DFT results

ZrO2 in C2/m, (010) surface, 10.4 Å film; HISS+SOC (remark: doubtful: it includes the strain energy of another functional's geometry); surface energy 1.65 J/m^2; vs lab value: ZrO2 (monoclinic, P21/c): mean surface energy 2.9 J/m² (surface enthalpy, hydrated surface, averaged over facets, calorimetry on nanoparticles)
ZrRhCuIn in F-43m, (110) surface, 4.5 Å film; PBEsol; density of electronic states g(E) within roughly 0.2 eV on either side of the Fermi level 1.206 states/eV per atom
CoPd3Ni4 in I4/mmm, no. 139; r2SCAN; density of electronic states g(E) within roughly 0.2 eV on either side of the Fermi level 1.027 states/eV per atom; spin polarisation near the Fermi level -74.71 %; highest spin moment of any atom 2.191 μ_B
Hf2Zr6SiCN4 in C2, no. 5; r2SCAN; atomic volume 15.1 Å³/atom
Zr5Sb3S in P-31m, no. 162; HSE06; density of electronic states g(E) within roughly 0.4 eV on either side of the Fermi level 0.447 states/eV per atom
Sc6GeAs2Te3 in P-1, no. 2, neutral point defect V_Te (site 1 of 2), 36-atom cell, from the pure elements; LDA (remark: doubtful: it includes the strain energy of another functional's geometry); energy of formation 3.98 eV
Ir3Sn4 in R-3m, no. 166, (10-11)-oriented surface, 3.6 Å film; PET-OMAD-S (machine-learned potential); surface energy 1.03 J/m^2
ordered GaAs0.25P0.25Sb0.5 in P-1, no. 2; HSE06; density of electronic states g(E) within roughly 0.4 eV on either side of the Fermi level 0.353 states/eV per atom
Hf2Co3Ge in P63/mmc, no. 194; PBEsol; atomic volume 13.5 Å³/atom
Mg7CdSi4 in P-43m; SCAN; reflectance R at λ = 589 nm 46.96 %; refractive index n (λ = 589 nm) 5.320; 589 nm extinction coefficient 0.421; refractive index n (λ = 193 nm) 0.504; 193 nm extinction coefficient 2.204
Ti2CoIn in C2/m, no. 12; PBEsol; density of electronic states g(E) within roughly 0.2 eV on either side of the Fermi level 0.890 states/eV per atom
HfTaGa in Ima2, no. 46; HSE06; calculated E_gap 0.00 eV